Simulation summary

r2SCAN+rVV10 gives the reaction N-H* + RuCpEt(CO)2 → N-RuEt(CO)2* + CpH (RuCpEt(CO)2 = dicarbonyl(cyclopentadienyl)(ethyl)ruthenium) at a full inhibitor layer of acetylacetone (enol) (bound by Hacac + NH2* → C5H7O2* + NH3; 3.4 per nm²) on amorphous Si₃N₄ surface with 4.3 NH₂ nm⁻² and 4.3 NH nm⁻² (1.16 nm² cell) (remark: not checked against measurements; from a constrained structure, not a true saddle; its edge-sharing tetrahedra may be unusually reactive; one patch of a glass that a learned potential made; the slab has a lower form) a transition-state energy (relative to the separated reactants) of 4.95 eV, an activation barrier (from the adsorbed state) of 5.62 eV and a shift of the transition-state energy by the inhibitor (inhibited less uninhibited surface, each at its best site) of 4.09 eV.